Calculated properties

crystal & symmetry & case & method & result \\
\hline
triclinic Al$_{2}$N$_{4}$ScY & P1 & - & GGA-PBEsol & directionally averaged hole effective mass (harmonic mean) 0.469 m0; ΔH$_{mix}$ relative to YSc$_{3}$N$_{4}$ (C2/m) and YAl$_{3}$N$_{4}$ (C2/m) 62.17 meV atom⁻¹ \\
rhombohedral CGa$_{2}$S & R3m & - & GLLB-SC & directionally averaged hole effective mass (harmonic mean) 0.287 m0 \\
rhombohedral BiSbSeTe$_{2}$ & R3m & freestanding sheet, 1 monolayer & r2SCAN+rVV10 & directionally averaged hole effective mass (harmonic mean) 0.533 m0 \\
HfZrS4 & C2/m & sheet, 1 layer & optB88-vdW & directionally averaged hole effective mass (harmonic mean) 0.257 m0 \\